DFT results

When Ru substituting for Sb in In4N2PSb in Amm2 (1 in 4) is calculated with vdW-DF2, the density of states within about 0.4 eV of the Fermi level is 0.214 states/eV per atom.
We ran BEEF-vdW on rhombohedral Hf8CN4 in R-3m and found that its density of states within about 0.4 eV of the Fermi level is 0.441 states/eV per atom.
We ran DFT-r2SCAN on a neutral Fe-on-Pd antisite (Fe_Pd) (site 3 of 3) in tetragonal FePd3 in I4/mmm (periodic cell with 32 atoms) and found that its density of states within about 0.4 eV of the Fermi level is 0.622 states/eV per atom, its spin polarisation near the Fermi level is -50.79 %, its net spin moment of the cell is 37.9 μB and its largest spin moment on one atom is 3.590 μB.
We ran DFT-r2SCAN on tetragonal Sc12FeAl3 in P4/mmm (remark: doubtful) and found that its density of states within about 0.4 eV of the Fermi level is 0.967 states/eV per atom and its spin polarisation near the Fermi level is 34.31 %.
We ran SCAN on cubic TaAlCu4 in F-43m and found that its density of states within about 0.4 eV of the Fermi level is 0.672 states/eV per atom.
When rhombohedral Ca3Pt8In in R3m is calculated with DFT-r2SCAN, the density of states within about 0.4 eV of the Fermi level is 0.441 states/eV per atom.
We ran DFT-PBEsol on GdZn2Al2 in Fmmm and found that its density of states within about 0.4 eV of the Fermi level is 0.458 states/eV per atom, its spin polarisation near the Fermi level is -44.00 % and its largest spin moment on one atom is 7.037 μB.
When Au substituting for Ag in La2PdAgGe2 in P-6m2 (11.1% Au) is calculated with TASK, the density of states within about 0.4 eV of the Fermi level is 0.526 states/eV per atom.
When an Al dopant on a Sn site (Al_Sn) (6-fold site) in orthorhombic CuCo2Sn2 in Pmma (12.5% Al-doped) is calculated with DFT-r2SCAN, the density of states within about 0.4 eV of the Fermi level is 0.578 states/eV per atom, the spin polarisation near the Fermi level is -21.04 %, the net spin moment of the cell is 4.586 μB and the largest spin moment on one atom is 0.992 μB.
When orthorhombic Ca2PtAu in Amm2 is calculated with GAM, the density of states within about 0.4 eV of the Fermi level is 0.406 states/eV per atom.
When monoclinic CaNi4Al8 in C2/m is calculated with DFT (LDA), the density of states within about 0.4 eV of the Fermi level is 0.346 states/eV per atom.
When Ga substituting for Au in ZrAuGe2 in C2/m (1 in 8) is calculated with DFT-PBEsol, the density of states within about 0.4 eV of the Fermi level is 0.397 states/eV per atom.